GeSiO₄ in P4̄2₁m
functional: SevenNet-0+D3(BJ) (machine-learned potential)
mean atomic volume: 8.7 Å³ per atom

CoFeCeP₂ in I4̄m2
functional: PET-OMat-S (machine-learned potential)
G_Hill: 55.57 GPa
E_VRH: 142.9 GPa
C11: 260.5 GPa
C12: 80.20 GPa
C13: 92.70 GPa
C33: 95.45 GPa

TiWTeSe₃, two-dimensional crystal
functional: r²SCAN
remark: doubtful: it includes the strain energy of another functional's geometry
enthalpy of formation: -0.69 eV atom⁻¹

MgZnO2 in R-3m, (10-10) surface, 5.3 Å film
functional: HSE06@PBE
theoretical electronic band gap: 2.65 eV
experiment: Mg0.5Zn0.5O (alloy): band gap 4.5 eV (film, metastable solid solution)